Calculated properties

Within DFT (r2SCAN), tetragonal SrRu2Pb2 (space group I4/mmm) (in the SrRu2Ge2 lattice) is found to have a computed band gap of 0.0 eV.

orthorhombic Fe2Ni2OsIr7 (space group Cmm2) was studied in DFT (PBEsol), where its computed band gap equals 0.0 eV.

tetragonal HfFeAuSi2 (space group I-4m2) was studied in hybrid DFT (HSE06), where its computed band gap equals 0.0 eV.

rhombohedral CrSbF6 (space group R-3) was studied in hybrid DFT (HSE06) (remark: doubtful: it relaxed to a cell whose proportions differ from the given one's by over 8%), where its computed band gap equals 4.3 eV.

Within GW (G₀W₀@r2SCAN), Au2Bi2O2SSe (space group P4mm) (on the lattice of Ag2Bi2O2SSe) is found to have a computed band gap of 0.4 eV.

Within GW (G₀W₀@LDA), cubic CsPbCl3 (space group Pm-3m) is found to have a computed band gap of 3.4 eV.

Within hybrid DFT (HSE06), monoclinic LiAs3O8 (space group C2/m) (under biaxial strain of +3% in the (001) plane, other dimensions fixed) is found to have a computed band gap of 2.7 eV.

Within N12-SX, trigonal MgCePt2P2 (space group P-3m1) is found to have a computed band gap of 0.0 eV.

Within DFT (PBEsol), CsLiZrF6 (space group P-31c) is found to have a computed band gap of 7.0 eV.

Within HSE06+D3(BJ), BiSb5Te9 (space group P3m1) is found to have a computed band gap of 0.5 eV.

Within hybrid DFT (HSE06), orthorhombic Cu2MnI4 (space group Fmm2) (in the Cu2CoI4 lattice) is found to have a computed band gap of 3.3 eV.

Cs2GeF6 (space group Fm-3m) was studied in evGW@r2SCAN, where its computed band gap equals 12.1 eV.

Within DFT-LDA, orthorhombic RuC (space group Immm) is found to have a computed band gap of 0.0 eV.

Within MS-B86bl, rhombohedral AgAu (space group R-3m) is found to have a computed band gap of 0.0 eV.

Within TPSS, cubic Mg6Si2NF (space group Fm-3m) is found to have a computed band gap of 0.0 eV.

Within PBEsol+DMFT, tetragonal MnRh2In (space group P4/mmm) ((001) plane strained biaxially by +1%) is found to have a computed band gap of 0.0 eV.